First-principles data

rhombohedral B₂Ca₃Ni₇ in R3̄m by r²SCAN => density 5.79 g/cm³, energy above competing phases -30 meV/atom, cohesive energy 4.58 eV/atom, states at Fermi level 0.21 per eV per atom
half-Heusler YPdSb in F-43m by r²SCAN => density 7.41 g/cm³, energy above competing phases -141 meV/atom, cohesive energy 4.83 eV/atom
VF3 in R-3c by r2SCAN+U => density 3.57 g/cm³, energy above competing phases -127 meV/atom [experimental value: density 3.363 g/cm³ (292 K)]
Ti2ZnGa3 in Cmmm by r²SCAN => density 6.76 g/cm³, energy above competing phases -4 meV/atom, cohesive energy 3.69 eV/atom, states at Fermi level 0.42 per eV per atom
Ti3S in I-4 by r²SCAN => density 4.84 g/cm³, energy above competing phases 24 meV/atom, states at Fermi level 0.83 per eV per atom
tetragonal Fe₄Ni₃ in I4/mmm by r²SCAN => density 8.41 g/cm³, energy above competing phases 11 meV/atom, cohesive energy 4.74 eV/atom, states at Fermi level 0.63 per eV per atom
orthorhombic BrFeO in Pmmn by r2SCAN+U+rVV10 => density 4.66 g/cm³, energy above competing phases 16 meV/atom
tetragonal Ge₂Li₂Ni in I4₁/amd by r²SCAN => density 5.09 g/cm³, energy above competing phases 20 meV/atom, cohesive energy 3.44 eV/atom, states at Fermi level 0.37 per eV per atom
orthorhombic Pd₃Se in Cmcm by r²SCAN => density 9.93 g/cm³, energy above competing phases 20 meV/atom, cohesive energy 3.90 eV/atom, states at Fermi level 0.26 per eV per atom
orthorhombic B₄HoMo in Pbam by r²SCAN => density 8.04 g/cm³, energy above competing phases -43 meV/atom
monoclinic Fe₂Ge₄Ho₃ in C2/m by r²SCAN => density 8.72 g/cm³, energy above competing phases 35 meV/atom, states at Fermi level 0.44 per eV per atom
SrCu6As4 in P-6m2 by optB86b-vdW => density 7.21 g/cm³, energy above competing phases 108 meV/atom, states at Fermi level 0.45 per eV per atom
orthorhombic AlMnZr in Amm2 by r²SCAN => density 5.55 g/cm³, energy above competing phases 31 meV/atom, cohesive energy 4.59 eV/atom, states at Fermi level 0.56 per eV per atom
cubic Br₈MgRb₆ in Fm3̄m by r²SCAN => density 3.11 g/cm³, energy above competing phases 24 meV/atom, cohesive energy 3.05 eV/atom
Co3Al2Sn2 in Immm by r²SCAN => density 7.51 g/cm³, energy above competing phases 181 meV/atom, cohesive energy 4.11 eV/atom, states at Fermi level 0.36 per eV per atom
YV2Ga4 in I4/mmm by r²SCAN => density 6.72 g/cm³, energy above competing phases -9 meV/atom, cohesive energy 4.06 eV/atom, states at Fermi level 0.51 per eV per atom
monoclinic MgO₈V₃ in C2/m by r2SCAN+U => density 3.55 g/cm³ [experimental value: MgO8V3 (orthorhombic): density 3.42 g/cm³ (from X-ray cell)]
rhombohedral P₃Sc₄Te in R3̄m by r²SCAN => density 4.09 g/cm³, energy above competing phases 17 meV/atom, cohesive energy 5.22 eV/atom, states at Fermi level 0.18 per eV per atom
rhombohedral B₃Ca₃GaO₉ in R3̄ by r²SCAN => density 3.62 g/cm³, energy above competing phases 26 meV/atom, cohesive energy 6.21 eV/atom
triclinic Ca₂Ge₂O₁₀SnTi in P1̄ by r²SCAN => density 4.61 g/cm³, energy above competing phases 1 meV/atom, cohesive energy 5.60 eV/atom
monoclinic AgO₂Pt in P2/m by r²SCAN => density 10.24 g/cm³, energy above competing phases 23 meV/atom, cohesive energy 4.02 eV/atom
rhombohedral ErMg₃Ni₈ in R3m by r²SCAN => density 7.40 g/cm³, energy above competing phases 13 meV/atom, states at Fermi level 1.02 per eV per atom
rhombohedral Fe₃NiSi in R3m by r²SCAN => density 7.54 g/cm³, energy above competing phases 17 meV/atom, cohesive energy 4.90 eV/atom, states at Fermi level 0.35 per eV per atom
Hf2TlC in P63/mmc by r²SCAN => density 13.41 g/cm³, energy above competing phases -41 meV/atom, cohesive energy 6.33 eV/atom, states at Fermi level 0.23 per eV per atom [experimental value: density 13.65 g/cm³ (M2AX (211 MAX phase), theoretical density from lattice parameters)]
tetragonal O₁₂SnV₆ in I4/m by r2SCAN+U => density 4.76 g/cm³, energy above competing phases 90 meV/atom
orthorhombic AuO₂Rb in Cmcm by r²SCAN => density 6.02 g/cm³, energy above competing phases -114 meV/atom, cohesive energy 3.32 eV/atom [experimental value: density 6.2 g/cm³ (KCuO2 type, X-ray diffraction)]
orthorhombic Cd₂S₃Zn in Cmc2₁ by r²SCAN => density 4.59 g/cm³, energy above competing phases 4 meV/atom
NaCa7 in Fm-3m by r²SCAN => density 1.48 g/cm³, energy above competing phases 38 meV/atom, cohesive energy 1.93 eV/atom, states at Fermi level 1.26 per eV per atom
cubic CuY in Pm3̄m by r²SCAN => density 6.10 g/cm³, cohesive energy 4.23 eV/atom, states at Fermi level 0.534 per eV per atom
rhombohedral MgO₃Sn in R3c by GGA-PBEsol => density 5.67 g/cm³, energy above competing phases 3 meV/atom
trigonal CaO₆SiTe in P312 by r²SCAN => density 4.55 g/cm³, energy above competing phases 10 meV/atom, cohesive energy 5.20 eV/atom
Ba3AsP2 in P-62m by r2SCAN+rVV10 => density 4.46 g/cm³, energy above competing phases 24 meV/atom, cohesive energy 4.06 eV/atom